First-principles data

compound, space group, method, result
MnCoAs, P-62m, DFT (r2SCAN), ⟨q_Bader⟩(Mn) 0.87 e; ⟨q_Bader⟩(Co) -0.05 e; ⟨q_Bader⟩(As) -0.82 e
C9H3BCl4F2N2, P-1, r2SCAN+rVV10 shifted to the HSE06 gap, principal refractive index at 589 nm (64° from a) 1.58; refractive index at 589 nm in a direction 25° from the b axis 2.12; principal refractive index at 589 nm (axis inclined 44° to c) 4.58
Sc3Mg3IrGe2, P-62m, DFT (r2SCAN), N_3d(EF) of Sc in states/(eV·Sc atom) 0.65; N_5d(EF) of Ir in states/(eV·Ir atom) 0.28; N_4s(EF) of Ge in states/(eV·Ge atom) 0.010; N_4p(EF) of Ge in states/(eV·Ge atom) 0.32
Sr6Co4O13, C2/m, r2SCAN+U, bulk modulus 119 GPa
Cu3TaTe2S2, Cmm2, hybrid DFT (HSE06), calculated minimum direct energy gap 2.46 eV; calculated SOC-corrected band gap 1.86 eV; calculated smallest direct gap including spin–orbit coupling (SOC) 2.45 eV
Ba2InO, Cmcm, r2SCAN+rVV10, ⟨q_Bader⟩(Ba) 1.23 e; ⟨q_Bader⟩(In) -0.99 e; ⟨q_Bader⟩(O) -1.47 e
Ir2TiAl, P4/mmm, DFT (r2SCAN), elastic constant C11 462 GPa; elastic constant C12 108 GPa; elastic constant C13 182 GPa; elastic constant C33 359 GPa; elastic constant C44 116 GPa; elastic constant C66 103 GPa
Y4C2As, Cmcm, DFT (r2SCAN), elastic shear modulus 64.3 GPa; E-modulus 158 GPa; Poisson's ratio 0.23; density 5.28 g cm⁻³; bulk modulus of elasticity 97.4 GPa; A^U 0.17